Rh_Nb in NbSi<sub>2</sub>(10-12) (Si-terminated, site depth 3.3 Å) by RPBE on rescaled rev-vdW-DF2 geometries (remark: the same calculation in rev-vdW-DF2 missed its lab check on pure metals) → energy to replace one niobium atom with rhodium using the elemental solids as reservoirs 0.47 eV, segregation energy E<sub>seg</sub> with respect to the same type of site at a depth of 4.1 Å (negative if this site is favoured) -0.34 eV
the reaction SiH3N(CH3)2* → N(CH3)2* + SiH3* on Si-terminated C54-TiSi2(111) precovered with 17.6 Ti per nm², 1.36 nm² cell by rev-vdW-DF2 (remark: the program warned about an electronic state) → N-Si separation at the saddle point for the dissociating bond 2.33 Å, magnitude of the imaginary vibrational wavenumber at the saddle point, slab kept rigid 100 cm^-1, net atomic Bader charges summed over the adsorbate in the transition state -1.50 e, zero-point energy correction to the forward activation energy -0.03 eV
MoBr4 adsorbed on Si-terminated tetragonal MoSi2(112) precovered with 8.1 Cl per nm², 1.24 nm² cell by r2SCAN+rVV10//rev-vdW-DF2 (remark: the same calculation in rev-vdW-DF2 missed its lab check on clean surfaces; the surface itself rearranges; the layer has a lower arrangement that the search missed; may include a further rebuilding of the surface) → adsorption energy, with more negative values meaning stronger binding -0.45 eV
alpha-aluminum(III) oxide, La on the Al site, net spin 2 μB at charge +2 and 1 μB at charge +1 by DFT-HSE06 (remark: such values missed their lab check) → ΔE<sub>rel</sub> at q = +2, initial geometry q = +1 0.92 eV, mean number of phonons emitted (Huang–Rhys factor) on relaxing in charge state +2 from the charge +1 geometry 15, accepting-mode phonon energy ħΩ for charge state +2, along the +2/+1 configuration coordinate 46 meV, ΔE<sub>rel</sub> at q = +1, initial geometry q = +2 1.50 eV, mean number of phonons emitted (Huang–Rhys factor) on relaxing in charge state +1 from the charge +2 geometry 23, accepting-mode phonon energy ħΩ for charge state +1, along the +2/+1 configuration coordinate 57 meV
a-InGaZnO (In:Ga:Zn = 1:3:2), Zn atom (bonded to 5 O; to 4 O without the defect; 2.50 Å from the defect) at an O vacancy holding two H (charge +2; as one H on metal and a hydroxyl; the missing O was bonded to 1 Ga and 3 Zn; nearest metals Zn at 1.8 Å, Zn at 1.9 Å, Ga at 2.2 Å, Zn at 2.9 Å and Ga at 3.3 Å) by HSE06 on r2SCAN geometries (remark: such values missed their lab check; a learned potential made the glass) → C_Q (e²qQ/h) of ⁶⁷Zn -9.3 MHz
fully H-covered Si(111) surface (one terminal H per first-layer Si), band of the rock of CH3 bonded to Si (mixed with the antisymmetric Si-C stretch of CH3 bonded to Si; the lower in wavenumber of 2 such; 2 modes per cell) at the reacting site after the step Si-H* + SiMe3(NMe2) → Si-SiMe3* + HNMe2, 1.2 nm² cell by rev-vdW-DF2 (remark: not checked against measurements; the product may have lower forms) → IR intensity per cell with the field normal to the surface 0.0 km/mol
bare (111)-oriented rhodium surface, Si atom (bonded to O and 3 C) of intact adsorbed SiMe3(OH), coverage 1.01 per nm² by RPBE ΔSCF on r2SCAN+rVV10 geometries (remark: its lab check passed, but had no case like this; the hole is probably overscreened in this small cell) → BE(Si 2p3/2) relative to the Fermi edge with single-line experimental calibration 101.07 eV
transition state for the gas-phase protolysis reaction BBr3 + (CH3)2NNH2 → BBr2NHN(CH3)2 + HBr, S = 0 pathway by ωB97X-D3(BJ) → breaking B–Br bond length 2.94 Å, MBO(B–Br) for the breaking bond 0.28, breaking H–N bond length 1.16 Å, MBO(H–N) for the breaking bond 0.56, interatomic distance R(B-N) of the incipient bond 1.52 Å, Mayer bond order of the developing boron–nitrogen bond 1.03
interstitial C at the coincidence interface of Si-terminated CoSi2(111) with Ru(0001), most stable interstitial site, one solute atom per 0.86 nm², matched at 7:13 surface cells, rotated by 5.2°, Ru strained by 2% and 2% by DFT-r2SCAN (remark: not checked against measurements; an idealized interface, with no sites tried inside the Ru; it's nearly two separate defects in one place; it has slipped into the other material's first layer) → segregation energy from its most stable form, which pushes one Co off its site into an interstice, in bulk CoSi2 (negative if bound) -1.97 eV
reaction Ir(MeCp)(cod)* → Ir(cod)* + (MeCp)* on Ir(111) precovered with 5.6 NH per nm², 1.61 nm² cell, cod: 1,5-cyclooctadiene by harmonic transition-state theory on RPBE//rev-vdW-DF2 (remark: the layer has a lower arrangement that the search missed; the search may have missed a lower arrangement of the layer; DFT didn't follow the whole path; may be too fast, as any rise to the separated fragments isn't counted) → decadic logarithm of the reactive sticking coefficient at 300 °C in the absence of blocking by the layer -32.9
amorphous gallium-zinc oxide (2:1 Ga:Zn), O atom (bonded to 2 Ga and 1 Zn; 3.16 Å from the defect) at an O vacancy (charge +2; the missing O was bonded to 2 Ga and 1 Zn; nearest metals Ga at 2.0 Å, Ga at 2.4 Å, Zn at 2.9 Å, Ga at 3.0 Å and Zn at 3.7 Å) by HSE06 on r2SCAN geometries (remark: such values missed their lab check; a learned potential made the glass; includes a lasting rearrangement of the glass) → oxygen-17 quadrupolar coupling C_Q 5.95 MHz
ZrO<sub>2</sub>:(Sr,W) in the polar Pca2₁ phase, on 3.12% and 3.12% of cation sites respectively, stress-free, one quasi-random Zr30SrWO64 cell, uniform polarization reversal with the polar and spacer layers swapping roles by DFT (LDA) (remark: not checked against measurements) → switching barrier E<sub>b</sub> 30.1 meV per formula unit, ΔE between final and initial polarization states, E<sub>final</sub> − E<sub>initial</sub>, with dopants kept on their original sites -0.1 meV per formula unit, half the switched polarization along c 55.6 μC/cm2